First-principles data

r²SCAN+rVV10 run on Au1 Ba4 Co2 Zn1 (space group P-6m2) finished: E_form = 0.04 eV per atom